Computed values

Task: estimate the DFT-PBEsol result for 4-atom bismuth cluster on the (0001) surface of titanium (lowest-energy flat-lying configuration) (remark: the program warned about an electronic state; the slab's magnetism may be an artefact).
Answer: shortest Bi-Bi distance within the cluster 3.34 Å, shortest distance to a surface Ti atom 2.68 Å, net Hirshfeld spin moment on the cluster 0.0 μB and adhesion energy against the free cluster frozen in this shape (positive if bound) 13.63 eV

Q: What does DFT-r2SCAN give for substitutional S on the Al site at the Σ5(210)[001] symmetric tilt grain boundary of CsCl-type RuAl (with 0.84 solute atoms per square nanometre)?
A: The shortest S-Ru distance is 2.29 Å, the shortest S-Al distance is 2.70 Å and the expansion normal to the boundary, relative to the clean one is -0.01 Å.

Q: What does DD-PBE0 give for interstitial H in amorphous In-Ga-Zn oxide (In:Ga:Zn = 2:1:1) (171-atom sample no. 5, Fermi level at the conduction band minimum, against ½H2) (remark: a learned potential made the glass; not checked against measurements; includes a lasting rearrangement of the glass)?
A: The formation energy at the most stable site (charge -1, as a hydroxyl beside two trapped electrons) is -0.31 eV.

Q: What does PBEsol (partly with r2SCAN force constants) + T-matrix and Boltzmann transport give for Co on Mg's site in MgO in Fm-3m (charge +1, no free-carrier scattering, 1e20 defects/cm³) (remark: the same calculation in r2SCAN missed its lab check on dopants that give free carriers; the defect's scattering is probably a little low)?
A: The reduction of the lattice thermal conductivity at 300 K is 14 % and the added thermal resistivity at 300 K is 3.1 m K/kW.

Q: What does detailed balance with unit sticking on rev-vdW-DF2 give for AlCl on Ni(111) (remark: this method missed its lab check on binding energies)?
A: The log10 of the desorption rate constant in s⁻¹ (200 °C) is -14.9, the log10 of the desorption rate constant in s⁻¹ (300 °C) is -9.7 and the log10 of the desorption rate constant in s⁻¹ (400 °C) is -5.9.

Task: estimate the scalar-relativistic r2SCAN result for an isolated neutral Al–Co atom pair (lowest state identified, spin-unrestricted SCF).
Answer: net number of unpaired spins (0.15 Å apart) 2, net number of unpaired spins (0.2 Å apart) 2, net number of unpaired spins (0.25 Å apart) 2, net number of unpaired spins (0.3 Å apart) 0.00, net number of unpaired spins (0.35 Å apart) 0.00 and net number of unpaired spins (0.4 Å apart) 0.00

Q: What does ωB97M(2)//PBE0-D3(BJ) give for the gas-phase reaction AlH2Et → AlH2 + Et (remark: not checked against measurements)?
A: The bond dissociation enthalpy at 298 K is 325.3 kJ/mol.

Task: estimate the HSE06 at r2SCAN's lattice result for an Al atom occupying a Zr lattice site adjacent to H in an interstitial position in ordered Hf<sub>0.5</sub>Zr<sub>0.5</sub>O<sub>2</sub> in Pc (polar orthorhombic phase, alternating Hf and Zr (001) layers, charge state 0, C1 symmetry) (remark: further local modes may be missing).
Answer: bond length H-O (at the defect) 0.973 Å and distance H···O (to the nearest acceptor that the defect's H faces) 1.857 Å

Q: What does transition-state theory on ωB97M-V//r2SCAN+rVV10 give for bis(ethylcyclopentadienyl)ruthenium adsorbed on a full inhibitor layer of bis(dimethylamino)dimethylsilane (bound by SiMe2(NMe2)2 + H* → SiC4H12N* + C2H7N; 2.1 per nm²) on amorphous SiO2 with 4.1 OH per nm² (1.45 nm² cell) (remark: not checked against measurements; one patch of a glass that a learned potential made; the slab has a lower form; with estimated vibrations)?
A: The Arrhenius activation energy of molecular desorption (250 °C) is 0.80 eV, the log10 of the rate constant of molecular desorption in s⁻¹ (150 °C) is 8.7, the log10 of the rate constant of molecular desorption in s⁻¹ (250 °C) is 10.6 and the log10 of the rate constant of molecular desorption in s⁻¹ (350 °C) is 11.8.

Task: estimate the PBEsol + defect scattering theory result for V on Mo's site in Mo in Im-3m.
Answer: residual resistivity in the dilute limit 0.211 μΩ cm per at.%

Task: estimate the DFT-HSE06 result for an oxygen divacancy in IGZO in P2/m (ordered-cation model, O site with local environment In×3, Zn×1, mean 2.12 Å, and O site with local environment In×3, Zn×1, mean 2.12 Å, N↑ − N↓ equivalent to 1 μB at q = +1 and 0 μB at q = 0, q = 0 not in its lowest-energy configuration but a metastable one) (remark: one charge is never the lowest (negative U); such values missed their lab check).
Answer: relaxation energy (charge +1, from the geometry of charge 0) 1.14 eV, Huang Rhys factor (charge +1, from the geometry of charge 0) 63, effective phonon energy (charge +1, along the +1/0 configuration coordinate) 15 meV, effective phonon energy (charge 0, along the +1/0 configuration coordinate) 14 meV and emission width at 0 K (hole capture at charge 0) 0.39 eV

Task: estimate the DFT-HSE06 result for W in an interstitial position in ordered In<sub>0.125</sub>Al<sub>0.875</sub>N in Cm (alloy with an ordered atomic arrangement) (remark: a lower state may be missing; spin-orbit coupling matters here, and is left out; less sure for a partly filled d or f shell; a charge may not be stable; the host's gap may be too narrow; this method missed its lab check).
Answer: transition level above valence band (+5/+4) 0.06 eV and transition level below conduction band (+5/+4) 4.49 eV

Task: estimate the harmonic transition-state theory on rev-vdW-DF2 result for the elementary step Ti(CH<sub>3</sub>)<sub>2</sub>Cl<sub>2</sub>(ads) + H(ads) → Ti(CH<sub>3</sub>)Cl<sub>2</sub>(ads) + CH<sub>4</sub>(ads) on the Al-terminated (110) surface of Al<sub>3</sub>Ti (remark: this method missed its lab check on barriers).
Answer: log10 of the forward rate constant in s⁻¹ (200 °C, per site at unit coverages) 3.0, log10 of the forward rate constant in s⁻¹ (300 °C, per site at unit coverages) 4.8, log10 of the forward rate constant in s⁻¹ (400 °C, per site at unit coverages) 6.1 and log10 of the backward rate constant in s⁻¹ (300 °C, per site at unit coverages) 0.6

Q: What does transition-state theory on rev-vdW-DF2//r2SCAN+rVV10 (no better than guessing on published processes) give for the initial uptake of tricarbonyl(trimethylenemethane)ruthenium after the inhibitor (dimethylamino)trimethylsilane (100 Pa; a full layer wherever it stays) on bare C54-TiSi<sub>2</sub>(001) vs. a-SiO<sub>2</sub> (4.1 OH/nm²) (gas-phase precursor at a pressure of 10 Pa) (remark: this method missed its lab check on sticking probabilities; first steps on ideal surfaces, not a film's selectivity; one patch of a glass that a learned potential made; the limits are for a further step that takes 1 s or no time; the reference surface relaxed to a lower form; the slab has a lower form; this approach missed its lab check on selectivity; uptake on SiO2 is rough; uptake on TiSi2(001) is rough)?
A: The lower limit of log10 of the uptake rate on TiSi2(001) over that on SiO2 (150 °C) is 28.6, the lower limit of log10 of the uptake rate on TiSi2(001) over that on SiO2 (250 °C) is 30.7, the upper limit of log10 of the uptake rate on TiSi2(001) over that on SiO2 (150 °C) is 41.9 and the upper limit of log10 of the uptake rate on TiSi2(001) over that on SiO2 (250 °C) is 36.2.

Task: estimate the r2SCAN+rVV10 result for the reaction Al* + 3 F* + Hhfac(g) → Al vacancy + AlF2(hfac)(g) + HF(g) at a top Al atom (originally bonded to 2 O and 2 F) on a-Al<sub>2</sub>O<sub>3</sub> with 7.2 F/nm² (A = 1.11 nm² per surface cell) (remark: this method missed its lab check on which materials etch; one patch of a glass that a learned potential made; the surface is metastable, as it has a lower form).
Answer: overall reaction energy per atom removed 2.37 eV

Task: estimate the DFT-r2SCAN result for an O atom (bonded to 4 Hf at 2.08 to 2.17 Å; 4.1 Å into the monoclinic HfO2(010) from the electrode's outer plane) in a stack of monoclinic HfO2(010) between Mo(110) electrodes (remark: one small model of the interface).
Answer: Bader charge of O (ground state) -1.37 e and gain of electrons on the atom with a core hole (in the bands within about 1 eV of the Fermi level) 0.00

Q: What does HSE06 ΔSCF give for a Hf atom (bonded to 7 O at 2.05 to 2.31 Å; 0.5 Å into the amorphous HfO2 from the interface) in a stack of a-HfO<sub>2</sub> on a-InGaZn<sub>4</sub>O<sub>7</sub> (remark: atoms' shifts narrowly missed their lab check; one small model of the interface; the frozen core made Hf's shifts 21% too large in test molecules)?
A: The core-level Hf 4f binding-energy shift (relative to the mean line inside the amorphous HfO2) is -0.27 eV.

Task: estimate the ωB97M-V//ωB97X-D3(BJ) result for gaseous IrMeF⁺ (singlet, rearranged, cation of: fluoro(methyl)iridium).
Answer: electronic energy of the triplet relative to the singlet 0.52 eV

Task: estimate the LAK on r2SCAN geometries result for an O atom (bonded to 1 In, 2 Ga and 1 Zn; 3.14 Å from the defect) at an O vacancy (charge +2; the missing O was bonded to 2 In and 1 Ga; nearest metals Ga at 2.4 Å, In at 2.6 Å, Ga at 3.2 Å, In at 3.3 Å and Zn at 3.4 Å) in amorphous multicomponent oxide with In, Ga and Zn cations in a mole ratio of 3:1:2 (remark: such values missed their lab check; a learned potential made the glass).
Answer: quadrupole coupling C_Q of ¹⁷O -2.36 MHz

Task: estimate the HISS result for chlorine substituting for oxygen in amorphous indium zinc oxide with In:Zn = 1:2 (O site, defect-free cell: d(O–Zn) = 2.02, 2.22 Å, d(O–In) = 2.09, 2.13 Å) (remark: a learned potential made the glass; not checked against measurements; one site in one model; may include the glass's own relaxation; the ion has left its site, so it's more like an interstitial near a neutral vacancy).
Answer: transition level below conduction band (+1/-1) 0.10 eV

Q: What does HSE06 (partly with r2SCAN force constants) + T-matrix and Boltzmann transport give for an O atom occupying a P lattice site in zincblende gallium(III) phosphide in F-43m (1×10²⁰ cm⁻³ of defects in the +1 charge state, neglecting phonon-carrier scattering) (remark: the same calculation in r2SCAN missed its lab check on dopants that give free carriers)?
A: The lattice thermal conductivity at 300 K (with only the defect's mass change) is 109 W/(m K).

Task: estimate the ωB97M-V//r2SCAN+rVV10 result for SiI4 adsorbed on bare Ge(100), with buckled dimers (p(2×2)) (coverage 0.78 per nm², reacted: split into SiI2 (on Ge) and 2 × I (on Ge), 2 I-Si bonds opened) (remark: the same calculation in r2SCAN+rVV10 missed its lab check; other products may be lower).
Answer: reactive adsorption energy from the gas (negative if exothermic) -3.16 eV

Q: What does HSE06 ΔSCF on r2SCAN geometries give for an O atom (neighbours In at 2.03 Å (which has 5 O), In at 2.19 Å (6 O), In at 2.21 Å (6 O), In at 2.22 Å (5 O); 2.58 Å from the defect) at an O vacancy (charge +2; the missing O was bonded to 4 In; nearest metals In at 1.9 Å, In at 2.3 Å, In at 2.6 Å, In at 2.8 Å and In at 3.0 Å) in amorphous In<sub>2</sub>O<sub>3</sub> (remark: not checked against measurements; a learned potential made the glass; without the cell's charged background, about 0.2 eV higher per unit of positive charge)?
A: The core-level O 1s binding-energy shift (relative to its element's mean in the defect-free film) is 0.85 eV.

Task: estimate the r2SCAN+rVV10 result for Ruddlesden-Popper Ca4Sn3O10 (stress-free, space group P21/c) (remark: not checked against measurements; the Ruddlesden-Popper cell can't hold tilts that may lower it).
Answer: mean bond length of Ca 2.396 Å, shortest bond of Ca 2.245 Å, effective coordination number of Ca 6, largest displacement of Ca from its ideal site 0.35 Å, mean bond length of Sn 2.063 Å and shortest bond of Sn 2.039 Å

Task: estimate the r2SCAN+rVV10 result for an antipolar Pbca HfO<sub>2</sub> (100) slab in vacuum (7 cation layers) (indices based on a 10.0 × 5.2 × 5.0 Å unit cell, bare surfaces) (remark: not checked against measurements).
Answer: effective coordination number in cation layer 1 (counted from the face with the higher vacuum level) 5.4, effective coordination number in cation layer 2 (counted from the face with the higher vacuum level) 6.8, effective coordination number in cation layer 3 (counted from the face with the higher vacuum level) 6.9, effective coordination number in cation layer 4 (counted from the face with the higher vacuum level) 6.9, effective coordination number in cation layer 5 (counted from the face with the higher vacuum level) 6.9 and effective coordination number in cation layer 6 (counted from the face with the higher vacuum level) 6.9

Q: What does r2SCAN+rVV10 give for an originally bare m-ZrO<sub>2</sub>(-111) slab with 1.5 S atoms/nm² substituted on O sites (A = 1.33 nm² per surface cell)?
A: The highest occupied level of the slab's upper half (relative to vacuum) is -7.19 eV and the lowest unoccupied level of the slab's upper half (relative to vacuum) is -3.28 eV.

Task: estimate the r2SCAN+rVV10 result for initially bare rutile SnO2(110), after replacing 2.3 O per nm² by 2 Cl each (1.29 nm² cell) (remark: sensitive to the slab's thickness).
Answer: mean Bader charge (added Cl bonded to 2 Sn) -0.55 e and mean Cl-Sn bond length (added Cl bonded to 2 Sn) 2.491 Å

Q: What does transition-state theory on r2SCAN-D4//PBE0-D3(BJ) give for the gas-phase reaction CoCp2 + H2 → CoCpH + CpH (remark: not checked against measurements; the saddle lies below the separated products; a ground state's spin is unsure; the products need a change of spin; oxidative addition wasn't searched)?
A: The log10 of the rate per molecule in s⁻¹ under 100 Pa of the co-reactant (200 °C) is -10.8, the log10 of the rate per molecule in s⁻¹ under 100 Pa of the co-reactant (300 °C) is -7.2 and the log10 of the rate per molecule in s⁻¹ under 100 Pa of the co-reactant (400 °C) is -5.5.

Task: estimate the harmonic transition-state theory on optB88-vdW//rev-vdW-DF2 result for the reaction Ir(CH2CHCCH2)* → Ir* + CH2CHCCH2* on Ir(111) (remark: the same calculation in rev-vdW-DF2 missed its lab check on barriers).
Answer: log10 of the forward rate constant in s⁻¹ (200 °C) 6.9, log10 of the forward rate constant in s⁻¹ (300 °C) 7.8, log10 of the forward rate constant in s⁻¹ (400 °C) 8.5 and log10 of the backward rate constant in s⁻¹ (300 °C, per site at unit coverages) 8.0

Task: estimate the DFT-HSE06 result for a vacant O site with NH introduced, near the interface of amorphous HfO<sub>2</sub> on amorphous In<sub>2</sub>O<sub>3</sub> (0.6 Å deep in a-In<sub>2</sub>O<sub>3</sub>, measured from interface 1) (remark: one site in one model; a lower structure may be missing; the passivant doesn't stay bonded at the defect; includes a wider rearrangement of the stack; not checked against measurements).
Answer: passivation reaction energy (negative if exothermic) exchanging atoms with N2 molecules and H2 molecules (Fermi level at mid-gap of amorphous In2O3) -0.20 eV and passivation reaction energy (negative if exothermic) from NH3, releasing H2 (Fermi level at mid-gap of amorphous In2O3) 0.91 eV

Task: estimate the DFT-PBEsol result for wz-AlN:Mg,Ta with 25% Mg and 12.5% Ta as percentages of all cation sites ((0001) layer under equibiaxial strain of +2%, one Al<sub>30</sub>Mg<sub>12</sub>Ta<sub>6</sub>N<sub>48</sub> special quasi-random cell, domain-wall-free polarity inversion through the h-BN-like layered structure) (remark: the same calculation in r2SCAN+rVV10 missed its lab check; real films switch at far lower fields).
Answer: intrinsic coercive field from the path's steepest slope (forward) 8.9 MV/cm and intrinsic coercive field from the path's steepest slope (backward) 8.0 MV/cm

Q: What does r2SCAN-D4//ωB97X-D3(BJ) give for the gas-phase dissociative electron attachment e⁻ + SbCl2I → SbClI + Cl⁻ (remark: not checked against measurements)?
A: The thermochemical threshold energy at 0 K is -0.28 eV.